First-principles data

Task: estimate the HSE06 on r2SCAN+rVV10 geometries result for (Ga, Ta) co-doped TiO2 in the α-PbO2 structure (1 Ga and 1 Ta on Ti sites per 16 f.u.) (stress-free, lowest-energy arrangement identified) (remark: the same calculation in r2SCAN+rVV10 missed its lab check; these methods wrongly put other TiO2 phases below rutile; the α-PbO2-type cell's phonons weren't tested).
Answer: relative energy (rutile = 0) -7.3 meV per formula unit

Q: What does scalar-relativistic r2SCAN give for an isolated neutral He–Na atom pair (lowest state found, E(AB) − E(A) − E(B)) (remark: not checked against measurements)?
A: The interatomic potential at 2 Å is 0.330 eV, the interatomic potential at 2.2 Å is 0.233 eV, the interatomic potential at 2.4 Å is 0.173 eV, the interatomic potential at 2.6 Å is 0.130 eV, the interatomic potential at 2.8 Å is 0.098 eV and the interatomic potential at 3 Å is 0.072 eV.

Task: estimate the LAK on r2SCAN geometries result for an In atom (bonded to 6 O; 3.62 Å from the defect) at interstitial H (charge +1; as a hydroxyl; nearest metals In at 2.6 Å, In at 2.8 Å, In at 2.8 Å, In at 3.0 Å and Ga at 3.1 Å) in In-Ga-Zn oxide (amorphous, 2:1:1 metal atomic ratio) (remark: such values missed their lab check, which had only other elements; a learned potential made the glass).
Answer: ¹¹⁵In quadrupolar coupling constant C_Q 87 MHz

Task: estimate the LAK on r2SCAN geometries result for an O atom (bonded to 1 In, 2 Ga and 1 Zn; 2.69 Å from the defect) at an O vacancy holding one H (charge -1; as H on metal; the missing O was bonded to 2 Ga and 1 Zn; nearest metals Ga at 1.9 Å, Zn at 2.1 Å, Ga at 2.7 Å, Ga at 3.1 Å and Zn at 3.4 Å) in amorphous-phase InGaZnO4 (remark: such values missed their lab check; a learned potential made the glass; it may ionize in a larger cell; metals trap two of the electrons, and in HSE06 such forms are almost never as stable as charge +1).
Answer: ¹⁷O C_Q 2.98 MHz

Q: What does transition-state theory on optB88-vdW//r2SCAN+rVV10 give for the reaction N-H* + RuCp2 → N-Ru(C5H5)* + CpH (RuCp2 = bis(cyclopentadienyl)ruthenium) on β-Si3N4(0001) surface with OH and NH densities of 6.0 and 6.0 nm⁻², respectively (1.50 nm² supercell, gas pressure 10 Pa) (remark: r2SCAN+rVV10 missed its lab check on sticking probabilities; a higher saddle may lie on the way; a lower path may exist; a structure isn't fully relaxed; the slab has a lower form; with estimated vibrations)?
A: The lg(k/s⁻¹) for the reaction starting from the adsorbed state, 250 °C is -12.2.

Q: What does PBEsol give for Mn substituting for Ru at an ⟨a⟩-type edge dislocation on the prismatic plane in Ru (No. 194) (b = 1/3⟨11-20⟩, ξ ∥ [0001], gliding on (1-100), periodic images of the defect 8.5 Å apart along the line)?
A: The d_NN(Mn) in the bulk is 2.6 Å, the Löwdin charge of Mn in the bulk is 0.34 e and the Hirshfeld μ(Mn), bulk site is 0.48 μB.

Task: estimate the r2SCAN+rVV10 result for a surface Ru atom (bonded to 6 Al and 4 Ru, and to C of the adsorbate; 0.1 Å above the adsorbate-free surface's top heavy atom; one of 2 alike) beside reacted ZnMe2 (split into CH3Zn (on Ru) and CH3 (on Al and Ru)) on pristine RuAl(110) (adsorption density 1.00 nm⁻²) (remark: other products may be lower).
Answer: smallest bonded Ru–Al distance 2.55 Å, distance from Ru to its farthest bonded Al neighbor 2.65 Å, minimum bond distance r_min(Ru–Ru) 2.93 Å, length of the longest ruthenium–ruthenium bond 3.04 Å and substrate–adsorbate bond distance d(Ru–C) 2.27 Å

Q: What does PBEsol give for an interstitial Ca atom in AlN (in the lowest-energy configuration along its migration path) (remark: not checked against measurements)?
A: The relaxation volume for q = +2, E_F at the VBM is 19.5 Å3 and the relaxation volume for q = +2, E_F at the CBM is 32.7 Å3.